Simulation summary

At the r2SCAN+D3(BJ) level, IrNiSe4 [C2/m] shows a mean spacing of the layers of 5.012 Å.
At the r2SCAN+D4 level, the (001) surface of LiO2 [Pa-3] (9.6 Å film) (remark: doubtful: the cells may be in different spin or electronic states, so their differences needn't come from the stated change) shows a surface energy of -0.10 J/m².
At the r2SCAN level, Cu on the Au site (Cu(Au)) in Pd3AuTe8 [C2/m, #12] (substitution level 1/4) shows a density of states within about 0.4 eV of the Fermi level of 0.473 states/eV per atom.
According to SCAN+rVV10, the (100) surface of Cu2CdSiS4 [I-42m] (13.5 Å film) has an electron affinity of 5.05 eV.